First-principles data

Formula, Space group, System, Functional, Remark, Result, experiment
SnSSe, -, "atomically thin sheet, two layers, turned 180°, Se over S", PBEsol+D3(BJ)+SOC, doubtful, ionisation energy 6.16 eV, -
Bi2SeTe2, -, "atomically thin sheet, two layers, turned 180°, Te over Te", LDA, -, calculated minimum direct energy gap 0.765 eV, -
Hf3Zr3AlSn, R3, 1 + 1 superlattice, GGA-PBEsol, -, mean atomic volume 20.8 Å^3/atom, -
CuAuAgIn, P4/mmm, 1 + 1 superlattice, GGA-PBEsol, -, ρ 12.16 g/cm^3; mean nearest-neighbour distance 2.749 Å; a-axis lattice constant 4.207 Å; unit-cell edge length c 7.457 Å; average nearest-neighbor distance around Au (CN = 12) 2.937 Å; average nearest-neighbor distance around Cu (CN = 12) 2.797 Å, -
InS, -, "sheet, two layers, parallel, S over S", PBE+D3(BJ), -, electron affinity 4.64 eV, -
Cd4MgZnN4, P4/nmm, 2 + 2 superlattice, GGA-PBEsol, -, density of states within about 0.4 eV of the Fermi energy 0.179 states/eV per atom, -
Mg3Zn3S4Se2, R3, 1 + 1 superlattice, GLLB-SC, -, calculated electronic band gap 3.71 eV, -
MoSeTe, -, "atomically thin sheet, two layers, turned 180°, Te over Mo", PBE+SOC, -, calculated electronic band gap 0.67 eV, -
MoTe2, -, atomically thin sheet, r²SCAN, -, ionisation energy 5.01 eV, -
CaLaPbSn5, Pmm2, 3 + 3 superlattice, GGA-PBE, -, density of states within about 0.4 eV of the Fermi energy 0.518 states/eV per atom, -
ZnCdHg2S4, Pm, 2 + 2 superlattice, PBE0@PBE, -, calculated electronic band gap 2.03 eV, -
Mg2SSe, R3m, -, PBEsol+D3, doubtful: it includes the strain energy of another functional's geometry, formation enthalpy -1.36 eV per atom, -
EuIn2Ge2, P4mm, -, GGA-PBEsol, -, total magnetic moment per atom 1.38 Bohr magnetons per atom, -
Pb2Sn2Se2TeS, P4/mmm, 1 + 1 superlattice, GGA-PBEsol, -, ρ 7.172 g/cm^3; mean nearest-neighbour distance 2.961 Å; a-axis lattice constant 4.303 Å; unit-cell edge length c 12.12 Å; average nearest-neighbor distance around Te (CN = 6) 3.090 Å; average nearest-neighbor distance around S (CN = 6) 2.987 Å, -
Ta2W2CN, P2/m, -, PET-MAD-S 1.6 (machine-learned potential), -, formation enthalpy -0.46 eV per atom, -
PtAu, Cmmm, 3 + 3 superlattice, GGA-PBEsol, -, mean atomic volume 16.1 Å^3/atom, -
TaNbS2F4, P4/mmm, 2 + 2 superlattice, PET-MAD-S 1.6 (machine-learned potential), -, formation enthalpy -2.25 eV per atom, -
Ga6P5As, Cm, -, rSCAN, doubtful: it includes the strain energy of another functional's geometry, formation enthalpy -0.50 eV per atom, -
HfTiSi2, Pmc21, 1 + 1 superlattice, rSCAN, -, calculated electronic band gap 0.00 eV, -
Sb2Te3, -, "sheet, two layers, parallel, Te over Sb", PBE+D3(BJ), -, ionisation energy 4.64 eV, -
rutile NbO2, -, -, GGA-PBEsol, -, ρ 5.941 g/cm^3; mean nearest-neighbour distance 2.011 Å; a-axis lattice constant 4.920 Å; unit-cell edge length c 2.885 Å; average nearest-neighbor distance around Nb (CN = 6) 2.042 Å, "density 5.9 g/cm³ (rutile type), a = 4.82, c = 2.98 Å (C4 (rutile type))"
In2MnAlO6, P-6m2, 1 + 1 superlattice, MACE-MPA-0 (machine-learned potential), -, mean atomic volume 11.7 Å^3/atom, -
PtSe2, -, "sheet, two layers, parallel, Se over Se", PBE+D3(BJ), -, interlayer binding energy of the bilayer 0.290 J m-2, -
TaNbAsP, Pmn21, 2 + 2 superlattice, MACE-MPA-0 (machine-learned potential), -, Voigt–Reuss–Hill shear modulus 113.1 GPa; Hill Young's modulus E_H 286.4 GPa, -
GeSnO4, P21/m, -, GGA-PBEsol, doubtful, hole effective mass m_h* harmonically averaged over directions 2.145 m₀, -
TaNbC2, P-3m1, -, GGA-PBEsol, -, density of states within about 0.4 eV of the Fermi energy 0.415 states/eV per atom, -
MoWRu4Co2, P-6m2, 2 + 2 superlattice, GGA-PBE, -, total magnetic moment per atom 0.38 Bohr magnetons per atom, -
PtSSe, -, "sheet, two layers, turned 180°, Se over Se", HSEsol, -, calculated minimum direct energy gap 1.815 eV, -
PdPb4, Ccce, -, PW91, -, density of states within about 0.4 eV of the Fermi energy 0.497 states/eV per atom, -
Ti2TaVMo2, Pmma, 2 + 2 superlattice, GGA-PBEsol, -, mean atomic volume 16.0 Å^3/atom, -
AlInGa2Sb4, P-4m2, 1 + 1 superlattice, PET-OMat-S (machine-learned potential), -, compression modulus 42 GPa, -
Th2SiGeTe2, P4/nmm, 2 + 2 superlattice, SCAN, doubtful: it includes the strain energy of another functional's geometry, formation enthalpy -1.01 eV per atom, -